| crystal | space group | system | functional | remark | result |
|---|---|---|---|---|---|
| interstitial V in amorphous Ta₃₉Al₁₄N₄₇ | - | relaxed from the largest voids, mean over sites | RPBE on r²SCAN geometries | not checked against measurements; a learned potential made the glass | solution energy (against bulk V) 1.09 eV |
| HfB2 | P6/mmm | O trapped at a vacancy of Hf, O next to 1 B, including the vacancy's formation, O taken from O2 gas, removed Hf referred to the pure element | RPBE on rescaled r²SCAN geometries | not checked against measurements | solution energy (without zero-point energy) 4.82 eV; solution energy (with zero-point energy from r2SCAN) 4.88 eV |
| interstitial Pt in amorphous InGaZnO₄ | - | charge +2, Fermi level at mid-gap, mean over cells' lowest sites | DD-PBE0 on r²SCAN geometries | not checked against measurements; a learned potential made the glass | solution energy (against a free Pt atom) -5.27 eV |
| cubic nickel disilicide (NiSi₂) | No. 225 | point defect Na_Si, rich limits set by the pure elements or spontaneous vacancies, ignoring other compounds | RPBE on r²SCAN geometries | not checked against measurements | solution energy (Ni-rich, Na from bulk Na) 0.80 eV; solution energy (Si-rich, Na from bulk Na) 1.27 eV |
| hexagonal niobium disilicide (NbSi₂) | No. 180 | point defect Pd_Nb | DFT-r2SCAN | not checked against measurements | solution energy (against bulk Pd and bulk Nb) 2.12 eV |
| tetragonal Ta₄N₅ | No. 87 | point defect Cr_Ta | RPBE on r²SCAN geometries | not checked against measurements | solution energy (against bulk Cr and bulk Ta) 1.58 eV |
| cubic titanium carbide (TiC) | No. 225 | point defect Bi_Ti | RPBE on r²SCAN geometries | not checked against measurements | solution energy (against bulk Bi and bulk Ti) 9.34 eV |
| interstitial La in borosilicate glass at 4 B : 15 Si | - | charge +1, Fermi level at mid-gap, mean over cells' lowest sites | DFT-r2SCAN | not checked against measurements; the glass is a bond-switching model | solution energy (against bulk La) -1.40 eV; solution energy (against a free La atom) -5.33 eV |
| interstitial Co in amorphous LaAlO₃ | - | charge +1, Fermi level at mid-gap, mean over cells' lowest sites | PBEsol on r²SCAN geometries | not checked against measurements; a learned potential made the glass | solution energy (against bulk Co) 1.99 eV; solution energy (against a free Co atom) -3.83 eV |
| Ag interstitial in hydrogenated amorphous silicon carbonitride (a-SiCN:H, 21 at.% H) | - | charge -1, Fermi level at mid-gap, mean over cells' lowest sites | DD-PBE0 on r²SCAN geometries | not checked against measurements; the glass is a bond-switching model; the guest binds to a flaw of the glass in some cells; the glass settled further in some cells | solution energy (against a free Ag atom) -0.83 eV |
| cubic OsAl | No. 221 | point defect Y_Os, rich limits set by the pure elements or spontaneous vacancies, ignoring other compounds | RPBE on r²SCAN geometries | not checked against measurements | solution energy (Os-rich, Y from bulk Y) 1.35 eV; solution energy (Al-rich, Y from bulk Y) 0.63 eV |
| AuAl2 | Fm-3m | interstitial B, most stable site, B taken from α-rhombohedral B | PBEsol on rescaled r²SCAN geometries | not checked against measurements; the lowest interstitial has a host atom off its site, which may take a high barrier to reach | solution energy (without zero-point energy) 2.64 eV |
| hexagonal Ti₂AlC | No. 194 | point defect Sn_Al | PBEsol on r²SCAN geometries | not checked against measurements | solution energy (against bulk Sn and bulk Al) -0.63 eV |
| interstitial Co in amorphous Y₂Si₂O₇ | - | charge +3, Fermi level at mid-gap, mean over cells' lowest sites | DFT-r2SCAN | not checked against measurements; a learned potential made the glass | solution energy (against bulk Co) 3.33 eV; solution energy (against a free Co atom) -1.29 eV |
| hexagonal Ta₂AlC | No. 194 | point defect Re_Al | DFT-r2SCAN | not checked against measurements | solution energy (against bulk Re and bulk Al) 1.28 eV |
| Nb2N | P-31m | Cd on N's site, the lowest of the inequivalent sites, rich limits set by the pure elements or spontaneous vacancies, ignoring other compounds | RPBE on r²SCAN geometries | not checked against measurements | solution energy (Nb-rich, Cd from bulk Cd) 6.35 eV; solution energy (N-rich, Cd from bulk Cd) 8.79 eV |